Ge at the Σ13 (510)[001] symmetric tilt grain boundary in bcc Mo (one solute atom per 0.76 nm²) was studied in r2SCAN (remark: only its sign was checked against measurements), where its Rice-Wang strengthening energy per solute atom (positive = strengthening, negative = embrittling), solute in its most stable site on either fracture surface equals -1.39 eV and its ΔW$_{sep}$ per unit area with the solute on its preferred fracture surface, at the most stable site equals -0.29 J/m².

rhenium solute at the Σ11[1$\bar{1}$0](113) symmetrical tilt grain boundary in face-centered cubic copper (one solute atom per 0.85 nm²) was studied in RPBE (remark: only its sign in r2SCAN was checked against measurements), where its Rice-Wang strengthening energy per solute atom (positive = strengthening, negative = embrittling), solute in its most stable site on either fracture surface equals -0.10 eV.

the Ge-doped (10$\bar{1}$3)[1$\bar{2}$10] symmetric tilt GB in hcp Ru (one solute atom per 0.67 nm²) was studied in PBEsol (remark: only its sign in r2SCAN was checked against measurements), where its Rice-Wang strengthening energy per solute atom (positive = strengthening, negative = embrittling), solute in its most stable site on either fracture surface equals -1.48 eV.

N at the Σ13 (510)[001] symmetric tilt grain boundary in bcc W (one solute atom per 0.77 nm²) was studied in r2SCAN (remark: only its sign was checked against measurements), where its Rice-Wang strengthening energy per solute atom (positive = strengthening, negative = embrittling), solute in its most stable site on either fracture surface equals -1.29 eV and its ΔW$_{sep}$ per unit area with the solute on its preferred fracture surface, at the most stable site equals -0.27 J/m².